We ran r²SCAN on a pair made of substitutional N on the O site and substitutional Sn on the In site in monoclinic InGaZnO4 (IGZO) (#10) (Ga and Zn ordered in rows, charge 0, on the O site with 1 Ga at 1.94 Å and 3 In at 2.21 to 2.23 Å and the In site with 6 O at 2.17 to 2.23 Å, atom: Sn with 1 N at 2.09 Å and 5 O at 2.11 to 2.17 Å, part of the defect) and found that its ground-state Bader charge of Sn is 2.41 e.
We ran r²SCAN on N on O's site next to interstitial H in rutile SnO2 (P42/mnm) (charge 0) and found that its average partial charge from Bader analysis of 3 tin atoms 2.2 Å away from the defect center is 2.52 e, its average partial charge from Bader analysis of 2 oxygen atoms 2.5 Å away from the defect center is -1.29 e, its average partial charge from Bader analysis of 3 oxygen atoms 2.7 Å away from the defect center is -1.29 e, its net atomic charge from Bader analysis for one O atom 2.8 Å from the center of the defect is -1.29 e, its net atomic charge from Bader analysis for one Sn atom 3.1 Å from the center of the defect is 2.56 e and its average partial charge from Bader analysis of 2 oxygen atoms 3.3 Å away from the defect center is -1.29 e.